With DFT (LDA), we obtain for gallium-doped wurtzite Al0.75Sc0.25N (16.7% of cation sites) ((0001) film at 0% biaxial strain, one quasi-random Al28Sc12Ga8N48 cell, uniform polarization reversal through the layered hexagonal structure) (remark: the same calculation in r2SCAN+rVV10 missed its lab check; real films switch at far lower fields) an intrinsic coercive field from the path's steepest slope (forward) of 26.6 MV/cm and an intrinsic coercive field from the path's steepest slope (backward) of 26.3 MV/cm.
With r²SCAN+rVV10, we obtain for polar orthorhombic (Pca21) HfO2 with Y on 12.5% of the cation sites, Si on 6.25% of the cation sites and compensating vacancies on 3.12% of the O sites (stress-free, one quasi-random Hf26Y4Si2O62 cell, uniform polarization reversal with oxygen crossing the cation planes, through Pbcm) (remark: this method missed its lab check; the polar phase is strongly distorted; real films switch at far lower fields) an intrinsic coercive field from the path's steepest slope (forward) of 19.3 MV/cm and an intrinsic coercive field from the path's steepest slope (backward) of 30.6 MV/cm.
With DFT-r2SCAN, we obtain for wurtzite AlN with Sc on 33.3% of the cation sites ((0001) film at +2% biaxial strain, one quasi-random Al32Sc16N48 cell, uniform polarization reversal through the layered hexagonal structure) (remark: the same calculation in r2SCAN+rVV10 missed its lab check; real films switch at far lower fields) an intrinsic coercive field from the path's steepest slope (forward) of 14.6 MV/cm and an intrinsic coercive field from the path's steepest slope (backward) of 14.5 MV/cm.
Calculations on lanthanum-doped Hf0.5Zr0.5O2 in the polar Pca2_1 phase, La on 6.25% of cation sites with compensating V_O on 1.56% of O sites ((001) film at -2% biaxial strain, one quasi-random Hf15Zr15La2O63 cell, uniform polarization reversal with oxygen crossing the cation planes, through Pbcm) with DFT (LDA) (remark: the same calculation in r2SCAN+rVV10 missed its lab check; real films switch at far lower fields) yield an intrinsic coercive field from the path's steepest slope (forward) of 19.0 MV/cm and an intrinsic coercive field from the path's steepest slope (backward) of 17.3 MV/cm.
Calculations on polar orthorhombic (Pca21) HfO2 with Co on 3.12% of the cation sites and compensating vacancies on 1.56% of the O sites (stress-free, one quasi-random Hf31CoO63 cell, uniform polarization reversal with the polar and spacer layers swapping roles) with r²SCAN+rVV10 (remark: this method missed its lab check; another path to the same state is lower; real films switch at far lower fields) yield an intrinsic coercive field from the path's steepest slope (forward) of 18.4 MV/cm and an intrinsic coercive field from the path's steepest slope (backward) of 15.8 MV/cm.
Calculations on indium-doped wurtzite AlN (25% of cation sites) with dopants only in alternate basal planes (stress-free, Al36In12N48 cell, uniform polarization reversal through the layered hexagonal structure) with r²SCAN+rVV10 (remark: this method missed its lab check; real films switch at far lower fields) yield an intrinsic coercive field from the path's steepest slope (forward) of 41.9 MV/cm and an intrinsic coercive field from the path's steepest slope (backward) of 41.9 MV/cm.
Calculations on wurtzite Al0.67Sc0.33N:Mg (12.5% of cation sites) with compensating N vacancies (4.17% of N sites) (stress-free, one quasi-random Al26Sc16Mg6N46 cell, uniform polarization reversal through the layered hexagonal structure) with DFT-r2SCAN (remark: the same calculation in r2SCAN+rVV10 missed its lab check; probably an upper bound; real films switch at far lower fields) yield an intrinsic coercive field from the path's steepest slope (forward) of 8.4 MV/cm and an intrinsic coercive field from the path's steepest slope (backward) of 4.9 MV/cm.
With DFT-PBEsol, we obtain for Pca21-phase Hf0.5Zr0.5O2 doped with 6.25% Al and 3.12% Ge (cation-site basis) and containing 1.56% compensating O vacancies (O-site basis) (stress-free, one quasi-random Zr15Hf14Al2GeO63 cell, uniform polarization reversal with the polar and spacer layers swapping roles) (remark: the same calculation in r2SCAN+rVV10 missed its lab check; real films switch at far lower fields) an intrinsic coercive field from the path's steepest slope (forward) of 6.6 MV/cm and an intrinsic coercive field from the path's steepest slope (backward) of 4.9 MV/cm.